Calculated properties

## intermediate in the aqueous cleavage of the Si-C bond of Si(CH2SiH3)2(OH)-CH2SiH3 (a cluster model of SiC or SiCO) by F⁻, 3 further explicit waters, etchant at 1 mol/L, associative path; at this point: adduct
B3LYP-D4/C-PCM results
d(Si–C) for the bond to the leaving group: 1.904 Å
new-bond length d(Si–F): 1.804 Å
angle between the newly formed bond and the leaving-group bond: 89 °

## aqueous cleavage of the Si-O bond of Si(CH3)(OH)2-OSiH3 (a cluster model of a low-k organosilicate) by water (helped by NH4⁺), 1 M etchant, 3 more waters treated explicitly, associative channel
ωB97M-V/SMD//B3LYP-D4 results
remark: this method missed its lab check
maximum Gibbs energy rise from the reactants or any minimum to a later transition state at 25 °C: 113.6 kJ mol⁻¹
base-10 logarithm of the per-bond Eyring rate in s⁻¹ at 25 °C and an etchant concentration of 1 mol L⁻¹: -7.1
common logarithm of the per-bond second-order rate constant k2 in L mol⁻¹ s⁻¹ (Eyring theory, 25 °C, infinite dilution): -7.1

## a-In₂O₃, O atom (bonded to 3 In; 2.94 Å from the defect) at an O vacancy (charge 0; the missing O was bonded to 4 In; nearest metals In at 2.0 Å, In at 2.0 Å, In at 2.4 Å, In at 2.7 Å and In at 4.0 Å)
r2SCAN results
remark: not checked against measurements; a learned potential made the glass; it may ionize in a larger cell; with the core hole its sign may differ
O 1s XPS binding energy shift (initial-state approximation) referenced to the mean of all O sites in the defect-free film: -0.01 eV
initial-state chemical shift of the O 1s XPS binding energy from the same atom's defect-free value: 0.25 eV

## a proton bound to O at the 180° domain wall on (010) in polar orthorhombic (Pca21) Hf0.5Zr0.5O2, with the tetragonal pattern kept and the polar layers in register, cations ordered in planes that alternate along c, charge +1, defect at (0.25, 0.75, 0.25) of the non-polar parent's cell, 3-fold O site, one defect per 53 Å² of wall
LDA on r2SCAN+rVV10 geometries results
remark: not checked against measurements; the proton changes its anion as the wall passes; a lower form on the path isn't counted; uncorrected for its images' field, which can attract the wall
domain-wall binding energy of the defect (positive = bound): -0.003 eV

## unsupported (001) nanosheet comprising 6 cationic layers of orthorhombic Pca21-ZrO₂, polar axis ∥ c, biaxial strain ε = +3%, uncapped, P+ and P− faces as in the as-cut film
r2SCAN on r2SCAN+rVV10 geometries results
remark: not checked against measurements; the film left that phase as it relaxed, and what it became depends on the search
surface excess energy per unit area, averaged over both sides and referenced to the equally strained crystal: 1.332 J/m²
energy relative to the unstrained bulk monoclinic (P21/c) phase: 505.2 meV per cation
difference in vacuum energy level, positively poled face minus negatively poled face: -0.01 eV

## gaseous Ir(acac)3, name: tris(acetylacetonato)iridium
binary-encounter-Bethe (BEB) theory on Hartree-Fock orbitals with an ωB97M-V threshold results
remark: not checked against measurements; Hartree-Fock's electronic state may differ from DFT's
total ionization cross section at an incident electron energy of 50 eV: 44.2 Å²
total ionization cross section at an incident electron energy of 70 eV: 47.9 Å²
total ionization cross section at an incident electron energy of 100 eV: 47.7 Å²
total ionization cross section at an incident electron energy of 200 eV: 39.1 Å²
total ionization cross section at an incident electron energy of 500 eV: 23.6 Å²
total ionization cross section at an incident electron energy of 1000 eV: 14.5 Å²

## amorphous InGaZnO4 of low density (4.75 g/cm³), hydroxyl's O at interstitial H (charge +1)
r2SCAN ΔSCF results
remark: a learned potential made the glass; without the cell's charged background, about 0.2 eV higher per unit of positive charge; some sites aren't minima in HSE06; some sites include a lasting rearrangement of the glass
O 1s core-level shift (CLS) averaged over 32 sites and referenced to the mean O binding energy in the defect-free film: 1.71 eV
O 1s core-level binding energy shift relative to the O average in the defect-free film (minimum over 32 sites): 0.92 eV
O 1s core-level binding energy shift relative to the O average in the defect-free film (maximum over 32 sites): 2.30 eV
O 1s XPS binding energy shift from the oxygen average of the defect-free film, mean of the 4 sites coordinated to 1 Ga and 1 Zn: 1.73 eV
mean O 1s core-level binding-energy shift over the 4 sites bonded to 2 In (relative to the O mean in the defect-free film): 1.58 eV
O 1s XPS binding energy shift from the oxygen average of the defect-free film, mean of the 3 sites coordinated to 2 In and 1 Ga: 1.59 eV

## Ce-doped o-HfO₂ (Pca2₁) at 12.5% of the cation sites, with the dopants layered in successive adjacent cation planes perpendicular to b, unstrained Hf₂₈Ce₄O₆₄ supercell
HSE06 results
average clamped static dielectric constant: 24.0
long-axis (a) static dielectric constant, strain-clamped: 20.3
b-axis static k value at fixed strain: 25.0
κ along the polar axis c (static, fixed strain): 26.5

## gas-phase dissociation GaMe2(OH) → GaMe2 + OH
B2GP-PLYP-D3(BJ)//ωB97X-D3(BJ) results
remark: not checked against measurements
BDE(0 K): 4.69 eV

## single Sb dopant replacing a host atom 4.6 Å under the Ru(101̄0) surface
BEEF-vdW on rescaled rev-vdW-DF2 geometries results
remark: the same calculation in rev-vdW-DF2 missed its lab check on pure metals
E_subst for Sb replacing Ru, with μ(Sb) = E(SbH₃, gas) − (3/2)E(H₂, gas) and μ(Ru) = E(solid Ru) per atom: -0.48 eV

## aqueous-phase [GaF(H₂O)₅]2+, six-coordinate octahedral, total spin 0
ωB97M-V/SMD//B3LYP-D4 with no outer waters results
net atomic charge of gallium from intrinsic atomic orbitals: 1.44 e
IAO charge on the F ligand: -0.64 e
mean IAO charge of the aqua ligands: 0.24 e
IAO partial charge of the most positively charged hydrogen atom: 0.455 e

## gaseous HfCl(OH)2, name: chlorodihydroxohafnium
ωB97M-V//ωB97X-D3(BJ) results
remark: not checked against measurements
first vertical ionization energy: 7.10 eV
adiabatic IE: 6.86 eV
vertical first electron affinity: 0.58 eV
adiabatic electron affinity: 0.74 eV
vertical detachment energy (VDE) of the anion: 1.27 eV

## clean GaN(101̄0) with adsorbed N₂, coverage 1.01 × 10¹⁴ cm⁻², molecular state
RPBE-D3//r2SCAN+rVV10 results
remark: not checked against measurements
Ead (negative values indicate attraction to the surface): -0.17 eV

## gaseous Mg(OH)(OEt)⁻, doublet, anion of: ethoxo(hydroxo)magnesium
ωB97X-D3(BJ) results
zero-point vibrational energy: 2.219 eV

## Au in Fm-3m, Ge on Au's site
RPBE results
remark: the same calculation in PBEsol missed its lab check
V_rel: 0.9 Å³
formation energy sensitivity to equibiaxial tensile strain in the (111) plane, ∂E_form/∂ε: -4 meV/%
strain derivative of the defect formation energy under uniaxial tension along [100]: -1 meV/%

## hydrolytic cleavage of the silicon–nitrogen bond of the SiCN model compound Si(NH₂)₃-N(CH₃)SiH₃ by H₃O⁺ in aqueous acid, 1 M etchant, 3 more waters treated explicitly, associative channel
ωB97M-V/SMD//B3LYP-D4 results
remark: this method missed its lab check; probably overstates the barrier, as another protonated group would leave first; ωB97M-V's Si-N barriers are far below those from measured etch rates
gas-phase electronic energy term in the Gibbs free energy barrier ΔG‡ at 25 °C: 97.2 kJ mol⁻¹
continuum solvation contribution to the Gibbs energy of activation at 25 °C: -27.4 kJ mol⁻¹
contribution of the zero-point energy change to the free energy of activation at 25 °C: -6.5 kJ mol⁻¹
thermal enthalpy contribution to the Gibbs free energy of activation at 25 °C: -5.2 kJ mol⁻¹
entropic barrier −TΔS‡ at 25 °C: 11.6 kJ mol⁻¹

## interstitial O at the coincidence interface of Si-terminated CoSi2(111) with N-terminated wurtzite AlN(000-1), most favorable segregation site, 1 solute per 1.10 nm², supercell with 9:13 surface cells, rotation angle 13.9°, in-plane strains in AlN of 0.7% and 0.7%
r2SCAN results
remark: an idealized interface, with no sites tried inside the AlN; a lower, rearranged form isn't counted; may not be fully relaxed
shortest O–Si interatomic distance involving the solute: 1.78 Å
atoms-in-molecules (AIM) charge of the O solute atom: -1.75 e
site volume of the O solute from Voronoi tessellation: 11.3 Å³

## decomposition of *CCCHCC to *CHCC and *C2 over ScSi(010) terminated by both Sc and Si (lattice constants c < a < b)
harmonic transition-state theory on rev-vdW-DF2 results
remark: this method missed its lab check on barriers; the program warned about an electronic state
log10(k_rev/s⁻¹) at 300 °C, per site at unit coverages: 0.9

## Lu₄Rh₇Ge₆ in Im3̄m, r2SCAN-relaxed structure
HSE06 + Boltzmann transport with a constant mean free path results
remark: the same calculation in r2SCAN missed its lab check; the mean Hall coefficient's sign depends on the scattering that is assumed
295 K ordinary Hall coeff. (low field, − for electrons, + for holes): 3.25 ×10⁻¹⁰ m³/C

## the gas-phase dissociation AlCl3(AsH3) → AlCl3 + AsH3
r2SCAN-D4//ωB97X-D3(BJ) results
remark: not checked against measurements
BDE(0 K): 0.63 eV

## clean molybdenum (110) surface, reaction pyrrole → NC4H4* + H* (by N-H scission), 10 Pa gas pressure, 1.12 nm² cell
transition-state theory on optB88-vdW//r2SCAN+rVV10 results
remark: r2SCAN+rVV10 missed its lab check on sticking probabilities; with estimated vibrations
lg(k/s⁻¹) for the reaction starting from the adsorbed state, 250 °C: 5.9

## amorphous In-Ga-Zn-O (In:Ga:Zn = 3:2:1), In atom (with a share of the trapped electrons; neighbours O at 2.04, 2.21, 2.39 and 2.39 Å; H at 1.89 Å; nearest metal Ga at 2.68 Å; 1.74 Å from the defect) at an O vacancy holding one H (charge -1; as H on metal; the missing O was bonded to 3 In and 1 Ga; nearest metals Ga at 1.6 Å, In at 1.7 Å, In at 2.3 Å, In at 2.5 Å and Ga at 3.7 Å)
r2SCAN results
remark: not checked against measurements; a learned potential made the glass; it may ionize in a larger cell; metals trap two of the electrons, and in HSE06 such forms are almost never as stable as charge +1; without the cell's charged background, about 0.2 eV higher per unit of positive charge; with the core hole its sign may differ
In 1s XPS binding energy shift (initial-state approximation) referenced to the mean of all In sites in the defect-free film: 0.03 eV
initial-state chemical shift of the In 1s XPS binding energy from the same atom's defect-free value: 0.00 eV

## BN in F-43m, O on N's site, net spin 1 μB at charge 0 and 0 μB at charge -1
r2SCAN results
remark: one charge is never the lowest (negative U); this method missed its lab check
(-/0) defect level above the top of the valence band: 4.87 eV
(-/0) defect level below the bottom of the conduction band: 0.12 eV

## rhodium cluster (n = 6) on a bare TaC(100) substrate, best structure from the search, no reaction with the substrate
RPBE results
remark: the same calculation in r2SCAN+rVV10 missed its lab check; a larger cell may hold a lower, longer shape
per-atom dissociation energy of the supported cluster into isolated adatoms: 0.39 eV
energy cost of splitting off one atom as an isolated adatom: 0.56 eV
excess energy per atom relative to the bulk metal: 0.36 eV
Eb/n relative to isolated gas-phase atoms (positive = bound): 4.63 eV
dissociation energy into adsorbed 4-atom and 2-atom clusters: 0.57 eV
dissociation energy into adsorbed 3-atom and 3-atom clusters: 0.46 eV

## wurtzite-type GaN with yttrium substituted on 8.33% of the cation sites, cell and ions relaxed to zero stress, single Ga₄₄Y₄N₄₈ SQS cell
PBEsol results
remark: not checked against measurements
vL along c at constant D: 7.36 km/s

## SiCl2N(C(CH3)(NCH(CH3)2))(CH(CH3)2) adsorbed on Ni-terminated δ-Ni2Si(100) (axes b < a < c)
optB88-vdW//rev-vdW-DF2 results
remark: the same calculation in rev-vdW-DF2 missed its lab check
formation energy, gas references CH₄, NH₃, SiH₄, HCl and H₂: 2.00 eV

## Ti(CH₃)Cl₃* + H* → Ti(CH₃)Cl₂* + HCl* over the Al-terminated γ-TiAl (110) surface
RPBE//rev-vdW-DF2 results
remark: this method puts whole depositions too far uphill; may include the slab's own magnetism
reaction energy relative to isolated adsorbed species, without coadsorbate interactions: 1.74 eV

## initial complex of MoO₂F₂ with AlH(CH₃)₂ on the gas-phase ligand-exchange pathway to MoH(O)₂F + Al(CH₃)₂F, spin multiplicity 1
ωB97X-D3(BJ) results
d(Mo–F) for the bond broken by the reaction: 1.86 Å
Mo–F Mayer BO (bond cleaved in the reaction): 0.84
d(Al–H) for the bond broken by the reaction: 1.84 Å
Al–H Mayer BO (bond cleaved in the reaction): 0.28
Mo–H separation for the bond created by the reaction: 1.81 Å
MBO of the Mo–H bond that forms in the reaction: 0.66

## gas-phase dissociative electron attachment e⁻ + Al(OiPr) → Al⁻ + OiPr
ωB97M-V//ωB97X-D3(BJ) results
remark: not checked against measurements
thermochemical threshold Eth(0 K): 4.82 eV

## a-SiO₂ on a-InGaZnO₄, interstitial H (charge +1; 6.0 Å into the amorphous InGaZnO4 from the interface; nearest its centre are H at 0.0 Å, O at 1.0 Å and O at 1.9 Å) in a stack
PBEsol on HSE06 geometries results
remark: atoms' shifts narrowly missed their lab check; one small model of the interface
initial-state contribution to the defect-induced O 1s binding-energy shift of an atom 3.1 Å from the defect's center: 0.31 eV
initial-state O 1s core-electron binding energy shift (ΔCEBE) induced by the defect on one atom lying 3.5 Å from its centre, the lower in value of 2 classes at that radius: 0.15 eV
initial-state ΔBE(O 1s) due to the defect (single atom, higher ΔBE of 2 site types 3.5 Å from defect center): 0.38 eV
initial-state contribution to the defect-induced Zn 2p binding-energy shift of an atom 3.5 Å from the defect's center: 0.20 eV

## Pt₂Al₃ in P3̄m1, substitutional C (C_Pt) in the off-centre configuration
r2SCAN results
defect relaxation volume (180-site supercell): -5.0 Å³
shortest defect–Al distance: 1.93 Å
off-centre displacement of the C defect atom from its site: 0.83 Å
QTAIM charge of the C defect atom: -2.98 e

## methylated amorphous SiO2 (a model of SiOCH), with 2.8 Si-CH3 and 1.4 OH per nm², reaction Ru(tmm)(CO)3 → Ru(tmm)(CO)2* + CO (Ru(tmm)(CO)3 = tricarbonyl(trimethylenemethane)ruthenium) at a full inhibitor layer of acetic acid (bound by AcOH + OH* → C2H3O2* + H2O; 0.7 per nm²), 1.45 nm² cell, gas at 10 Pa
transition-state theory on ωB97M-V//r2SCAN+rVV10 results
remark: not checked against measurements; an unconfirmed saddle; one patch of a glass that a learned potential made; the slab may have a lower form; with estimated vibrations
Arrhenius Ea of the reaction from the adsorbed state at 250 °C: 1.56 eV
lg(k/s⁻¹) for the reaction starting from the adsorbed state, 250 °C: -1.9
log10(k_−1/s⁻¹) for the reverse step at 250 °C: 8.5
log10 of the reactive uptake coefficient at 250 °C: -15.2